r2SCAN-D4/SMD//B3LYP-D4 predicts that the aqueous cleavage of the Ge-H bond of GeH3-H by OH⁻ with N(CH3)4⁺ (3 further explicit waters, etchant at 1 mol/L, its parts already together, associative path) (remark: this method missed its lab check; rough, as its top isn't a saddle; ωB97M-V's barriers for Ge and SiGe are far above those from measured etch rates) has a Gibbs free energy barrier at 25 °C (largest rise from the reactants or any preceding minimum) of 114.7 kJ/mol and a log₁₀(k$_{TST}$/s⁻¹) per bond (25 °C, [preassociated etchant] = 1 M) of -7.3.
ωB97M-V/C-PCM//B3LYP-D4 predicts that the aqueous oxidation of the Si-Si bond of SiF3-SiH2CH3 (a cluster model of carbon-doped silicon) by HO2⁻ (3 further explicit waters, etchant at 1 mol/L, multistep oxidation) (remark: this method missed its lab check; another path, with a much lower barrier, may be taken instead) has a Gibbs free energy barrier at 25 °C (largest rise from the reactants or any preceding minimum) of 37.6 kJ/mol and a log10 of the Eyring rate constant per bond (s⁻¹) at 25 °C and 1 M etchant of 6.2.